Within DFT (LDA), Ca3Mg in Pm-3m (remark: doubtful) is found to have a mean Fermi velocity of 3.267 10⁵ m/s. Li₃Te (lithium telluride) in Pm-3m was studied in DFT-r2SCAN (remark: doubtful), where its mean Fermi velocity equals 7.964 10⁵ m/s. FeSi (iron silicide) in Pm-3m (ε_biax = +2% in the (001) plane) was studied in MVS (remark: doubtful), where its mean Fermi velocity equals 1.740 10⁵ m/s. PdNiAuIn intermetallic in Pmmm (ε_biax = -3% in the (001) plane) was studied in HSE03 (remark: doubtful), where its mean Fermi velocity equals 6.312 10⁵ m/s. Co3Ni in Pm-3m (at 6 GPa) was studied in DFT (LDA) (remark: doubtful), where its mean Fermi velocity equals 2.875 10⁵ m/s. Within optPBE-vdW, MgScPtRh in F-43m is found to have a mean Fermi velocity of 4.283 10⁵ m/s, a shear modulus (Hill average) of 34.86 GPa, a Young's modulus (Hill average) of 96.02 GPa, an elastic constant C11 of 148.0 GPa, an elastic constant C12 of 121.8 GPa and an elastic constant C44 of 65.44 GPa. Within DFT-PBEsol, SnP₃ (tin phosphide) in Pmm2 (with the lattice vectors of SnAs₃) (remark: doubtful) is found to have a mean Fermi velocity of 5.500 10⁵ m/s. Within DFT-r2SCAN, Zn₃Ge (zinc germanide) in Pm-3m (remark: doubtful) is found to have a mean Fermi velocity of 13.35 10⁵ m/s. LaY₂Sn intermetallic in P4/mmm was studied in rev-vdW-DF2 (remark: doubtful), where its mean Fermi velocity equals 2.943 10⁵ m/s. TaRuNiCu in Pmmm was studied in DFT-PBEsol (remark: doubtful), where its mean Fermi velocity equals 3.519 10⁵ m/s. Within LAK, L12 CrPt₃ in Pm-3m (remark: doubtful) is found to have a mean Fermi velocity of 2.968 10⁵ m/s. Within r²SCAN+SOC, ZrGa₂ intermetallic in P6/mmm (under +4.5% shear between [0001] and [11-20]) (remark: doubtful) is found to have a mean Fermi velocity of 4.624 10⁵ m/s.